BiI3-type AmI3: theory against experiment

### Density
| source | value | notes |
|---|---|---|
| r2SCAN+rVV10 | 5.91 g/cm³ | calculated |
| experiment | 6.35 g/cm³ | BiI3 type |